Computed values

Calculations on cubic Ba₄GaNb₃O₁₂ [No. 229] with r2SCAN yield a d ln μ/d ln V of the magnetic moment μ of 0.41 and a hydrostatic bulk modulus of 174 GPa.

Calculations on orthorhombic FeNZr₃ [No. 63] with r2SCAN yield a mean net atomic charge of Zr from Bader analysis of 1.29 e, a mean net atomic charge of Fe from Bader analysis of -1.94 e and a mean net atomic charge of N from Bader analysis of -1.91 e.